compound; case; method; remark; result
amorphous Ga-Zn oxide (Ga:Zn = 1:5); "H that isn't a hydroxyl's at an O vacancy holding one H (charge 0; with one electron trapped on metals)"; HSE06 on r2SCAN geometries; "not checked against measurements; a learned potential made the glass; such forms are almost never the stable ones; some sites may ionize in a larger cell; some sites aren't minima in HSE06"; "average isotropic ¹H hyperfine coupling constant over 11 sites 50 MHz; minimum isotropic ¹H HFCC across 11 sites 4 MHz; highest isotropic hyperfine constant a_iso of ¹H across 11 sites 205 MHz; ¹H isotropic HFCC std. dev. (1σ, 11 sites) 58 MHz"
Σ9 [1-10] ATGB with (111) and (-1-15) boundary planes in Al (fcc); -; RPBE; the same calculation in r2SCAN missed its lab check; interfacial energy of the grain boundary 0.394 J/m2
amorphous In-Ga-Zn-O (In:Ga:Zn = 10:1:1); "O atom (bonded to 3 In; to 4 In without the defect; 3.66 Å from the defect) at an O vacancy (charge 0; the missing O was bonded to 4 In; nearest metals In at 1.7 Å, In at 2.3 Å, In at 2.6 Å, In at 2.7 Å and Ga at 3.4 Å)"; LAK on r2SCAN geometries; "such values missed their lab check; a learned potential made the glass; it may ionize in a larger cell"; C_Q(¹⁷O) -2.98 MHz
bare (0001)-oriented ruthenium surface; N atom (bonded to 2 C, and to Ru of the surface) of intact adsorbed imidazole, coverage 0.99 × 10¹⁴ cm⁻²; r2SCAN ΔSCF on r2SCAN+rVV10 geometries; not checked against measurements; "core-level N 1s binding-energy shift (relative to N bonded to 2 C in gaseous imidazole, after adding the adsorbate-free surface's work function) -1.18 eV; initial-state part of the N 1s shift (relative to N bonded to 2 C in gaseous imidazole, after adding the adsorbate-free surface's work function) 2.35 eV; final-state (screening) part of the N 1s shift (relative to N bonded to 2 C in gaseous imidazole, after adding the adsorbate-free surface's work function) -3.53 eV"
MoCp(CO)2(NO) adsorbed on Mo(321) precovered with 1.8 (Cp) per nm²; supercell area of 1.67 nm²; optB88-vdW//rev-vdW-DF2; "the same calculation in rev-vdW-DF2 missed its lab check on clean surfaces; an adsorbed state may be short-lived"; energy of adsorption (negative = exothermic) -5.40 eV
bare Si0.5Ge0.5(100), with buckled dimers (p(2×2)); one impact of a neutral 25 eV Ar atom, incident along the normal, on a line that passes 0.80 Å from Ge at the top and 1.81 Å from Ge 1.5 Å below the top, slab at 0 K, depths below the host's highest atom, negative above it; r2SCAN molecular dynamics; one trajectory, not a mean; ΔE_pot(t = 226.4 fs) 13.21 eV
chlorine-covered germanium (110) surface; "reaction SiH2Cl2(g) + Cl* → H* + SiHCl3(g) (exchange with a surface group; the two bonds swap partners) at a surface Ge atom, 1.36 nm² supercell"; RPBE//r2SCAN+rVV10; "not checked against measurements; includes the strain of a crowded layer"; "Ea from the adsorbed state 2.58 eV; energy of the transition state above the separated reactants 2.72 eV; reverse barrier from the adsorbed products 3.52 eV; ΔE‡_overall, largest rise from any state to a subsequent one, desorption step included 2.72 eV"
gaseous PH2Cl; name: chlorophosphine; ωB97M-V//ωB97X-D3(BJ); -; ΔE for cation relaxation from the neutral equilibrium structure -0.56 eV
polar orthorhombic (Pca21) ZrO2 with Mg on 3.12% of the cation sites and compensating vacancies on 1.56% of the O sites; (001) film at +1% biaxial strain, one quasi-random Zr31MgO63 cell, uniform polarization reversal with oxygen crossing the cation planes, through Pbcm; DFT-LDA; not checked against measurements; "polarization switching barrier 126.6 meV per formula unit; energy of the switched state referenced to the as-built state, dopants staying on the same sites 0.0 meV per formula unit; spontaneous polarisation along c, taken as half the switched charge 65.9 μC/cm²"
amorphous InGaZnO4 generated with a cooling rate of 3 K/ps; In atom (bonded to 5 O at 2.08 to 2.19 Å), quenched, defect-free, sample ID 2; r2SCAN with semicore states; "such values missed their lab check, which had only other elements; a learned potential made the glass"; QCC C_Q for In-115 -151 MHz
bare RuAl(110) surface; "surface Al atom (bonded to 6 Ru and 4 Al, and to Al of the adsorbate; 0.1 Å below the adsorbate-free surface's top heavy atom) beside intact adsorbed AlCl3, coverage 1.00 × 10¹⁴ cm⁻²"; r2SCAN ΔSCF on r2SCAN+rVV10 geometries; "its lab check passed, but had no case like this; its calibration, in a metal, may not carry over; at best metastable, as a reacted form is lower"; binding energy of the Al 2p3/2 photoemission line (zero at the Fermi level, calibrated using one measured line) 71.83 eV
amorphous In-Ga-Zn-O (In:Ga:Zn = 1:2:1); "Zn atom (bonded to 4 O; 3.97 Å from the defect) at an O vacancy holding two H (charge 0; as two H on metals; the missing O was bonded to 1 In, 2 Ga and 1 Zn; nearest metals Ga at 1.8 Å, Ga at 2.1 Å, In at 2.1 Å, Zn at 2.6 Å and Zn at 3.6 Å)"; HSE06 on r2SCAN geometries; "such values missed their lab check; a learned potential made the glass"; ⁶⁷Zn quadrupolar coupling constant C_Q 18.1 MHz
reaction Ir(EtCp)(cod)* → Ir(cyclo[CCH2CH2CHCHCH2CH2CH])(EtCp)* + H* on Ir(111) precovered with 1.2 (EtCp) per nm²; 1.61 nm² cell, cod: 1,5-cyclooctadiene; harmonic transition-state theory on RPBE//rev-vdW-DF2; "may be too fast, as any rise to the separated fragments isn't counted; the reactant is unbound in this method, so this means little"; "base-10 logarithm of the forward reaction rate constant in s⁻¹ at 200 °C 3.2; base-10 logarithm of the forward reaction rate constant in s⁻¹ at 300 °C 4.9; base-10 logarithm of the forward reaction rate constant in s⁻¹ at 400 °C 6.1"
intermediate complex in the ligand exchange Al(CH3)3 + BH3 → AlH(CH3)2 + BH2CH3 in the gas phase; singlet state, old and new bonds both present; PBE0-D3(BJ)//ωB97X-D3(BJ); not checked against measurements; H_rel (298 K, separated reactants as zero) -152.3 kJ mol⁻¹
amorphous SiO2 with 4.1×10¹⁴ OH/cm²; "reaction [C5H13O2Si]* + Ru(dmbd)(CO)3 → [C5H13O2Si]Ru(dmbd)(CO)2* + CO (Ru(dmbd)(CO)3 = tricarbonyl(2,3-dimethylbutadiene)ruthenium) at a full inhibitor layer of trimethoxy(propyl)silane (bound by Si(nPr)(OMe)3 + H* → SiC5H13O2* + CH4O; 2.8 per nm²), A = 1.45 nm², P = 10 Pa"; transition-state theory on r2SCAN+rVV10; "not checked against measurements; one patch of a glass that a learned potential made; the slab has a lower form; with estimated vibrations"; "Arrhenius activation energy Ea with the adsorbed state as initial state, T = 250 °C 2.02 eV; log10 of the prefactor of the reaction from the adsorbed state in s⁻¹ at 250 °C 11.1; log10 of the surface reaction rate constant relative to the adsorbed state, k in s⁻¹, T = 250 °C -8.4; common logarithm of the rate coefficient for the reverse process (per second) at 250 °C 10.3; log10 of the reaction probability at 250 °C -22.2"
beta-Si3N4; nitrogen vacancies, isotropic average, defects of charge +1 at the N(2c) site on the C3 axis, excluding scattering by free carriers; HSE06 (partly with r2SCAN force constants) + T-matrix and Boltzmann transport; "the same calculation in r2SCAN missed its lab check on dopants that give free carriers; the defect's scattering is probably a little low; this method makes the pure crystal's conductivity far too high; a lower structure may have been missed; this charge state may not be the stable one"; "lattice heat conductivity for 1 × 10¹⁷ defects per cubic centimetre at 300 K 204 W m⁻¹ K⁻¹; phononic thermal conductivity at 300 K with 1 × 10¹⁸ defects per cubic centimeter 200 W m⁻¹ K⁻¹; lattice thermal conductivity κl (300 K, 1e19 defects/cm³) 176 W m⁻¹ K⁻¹; κL at 300 K with 1 × 10²⁰ defects/cm³ 105 W m⁻¹ K⁻¹; 300 K lattice thermal conductivity at a defect density of 1E21 cm-3 42.9 W m⁻¹ K⁻¹"